monoclinic Ba2SiTe4(010) slab [P21/m, No. 11]; r²SCAN; specific surface energy: 0.25 J/m2
BiAlO3 [Pcca]; r²SCAN (remark: with spin-orbit coupling); decomposition energy (negative if stable): 51 meV/atom
ZrZnGa2 [P4/mmm]; r2SCAN, at 300 K with vibrations; r2SCAN volume at 300 K including vibrational effects: 16.73 Å^3/atom
monoclinic Sc2ZrN3 [C2/m, No. 12]; r²SCAN; mass density: 5.33 g/cm³; decomposition energy (negative if stable): 1 meV/atom; cohesive energy: 6.83 eV/atom; DOS at the Fermi level: 0.19 per eV per atom